Calculated properties

When C6H6N2O4Se (Cc) is calculated with r²SCAN+D4, the mean atomic volume is 10.5 Å³ per atom.

When Al2GaP2As (I4mm) (+1.5% biaxial strain in the (110) plane) is calculated with PBEsol, the density of states within about 0.2 eV of the Fermi energy is 0.435 states/eV per atom, the energy difference ΔE with respect to the unstrained lattice is 4.792 meV/atom and the direction-averaged in-plane stress σ$_{ip}$ (positive for tension) is 2.911 GPa.

When LuMn6FeO12 (C2/m) is calculated with PBE+U, the formation enthalpy is -2.15 eV atom⁻¹.

We ran r²SCAN+D3(BJ) on C$_{18}$H$_{8}$N$_{4}$O$_{2}$ (C2/m) (at 1 GPa) and found that its direction-averaged hole mass m$_{h}$ (harmonic mean) is 1.806 mₑ.

We ran PBEsol on TiO$_{2}$ (Fd$\bar{3}$m) and found that its arithmetic mean of the Voigt and Reuss shear moduli is 17.12 GPa, its isotropic Young's modulus in the Voigt–Reuss–Hill (VRH) scheme is 48.47 GPa, its ν (Hill average) is 0.415, its longitudinal wave speed c$_{L}$ in a polycrystal is 8.049 km/s and its transverse elastic wave velocity in the polycrystal is 3.062 km/s. When TiO2 (phase not stated) is measured, the Young's modulus is 280 GPa (typical, dense ceramic). When TiO2 (rutile, P42/mnm) is measured, the shear modulus is 108.1 GPa, the Poisson's ratio is 0.278, the longitudinal speed of sound is 9.26 km/s (polycrystal, Hill average from single-crystal data) and the transverse speed of sound is 5.076 km/s (single crystal, 298 K, Hill average from single-crystal constants, Brillouin scattering).

When Ga$_{2}$ScY$_{3}$Se$_{6}$ (Cm) ((100) plane strained biaxially by +0.8%) is calculated with r2SCAN, the density of states within about 0.4 eV of the Fermi energy is 0.465 states/eV per atom, the energy difference ΔE with respect to the unstrained lattice is 0.958 meV/atom and the direction-averaged in-plane stress σ$_{ip}$ (positive for tension) is 0.807 GPa.

We ran PET-OMat-S (machine-learned potential) on Al$_{5}$P$_{4}$Sb (R3m) (+0.75% uniaxial deformation along [0001]) and found that its energy difference ΔE with respect to the unstrained lattice is 0.569 meV/atom and its σ$_{uniaxial}$ (tensile > 0) is 1.039 GPa.

When HfTe (P4/nmm) is calculated with HISS, the density of states within about 0.2 eV of the Fermi energy is 0.539 states/eV per atom and the Fermi-surface average of v$_{F}$ is 3.353 10⁵ m/s.

We ran r²SCAN+rVV10 on Sn4S3Se (Amm2) (at 6 GPa) and found that its distance from selenium to the furthest atom in its first coordination sphere is 2.880 Å and its volumetric strain is -10.76 %.

We ran BEEF-vdW on Rb2K2HgP2 (R-3m) and found that its formation enthalpy is -0.34 eV atom⁻¹.

We ran r2SCAN on MoVP$_{2}$ (P$\bar{3}$m1) and found that its formation enthalpy is -0.78 eV atom⁻¹.

We ran MACE-MPA-0 (machine-learned potential) on Sn3Ti3CoSeS (P-6) (remark: without LO-TO splitting) and found that its highest Γ-point phonon frequency is 256 cm^-1.

We ran HSE06 on AuNaTe$_{2}$ (C2/m) ((001) plane strained biaxially by +1%) and found that its theoretical bandgap is 0.00 eV.

When Zn$_{4}$MgSe$_{4}$Te (R3m) is calculated with PBEsol (remark: doubtful: the gap is so narrow that the bands may be inverted), the average electron effective mass is 0.09 mₑ.

We ran HSE06 on AlGa$_{2}$PSe$_{3}$ (Cm) (keeping the Ga$_{2}$AlAsSe$_{3}$ lattice) and found that its theoretical bandgap is 1.27 eV.

We ran SG4 on Be$_{4}$Hg$_{2}$Se$_{3}$Te$_{3}$ (P3m1) and found that its formation enthalpy is -0.28 eV atom⁻¹.